Simulation summary

At the Meep, on r2SCAN+U level, NaNi4O8 [P6_3/mmc, No. 194] shows a wire-grid extinction ratio at 365 nm of 24.7 dB and a wire-grid transmittance at 365 nm of 65 %.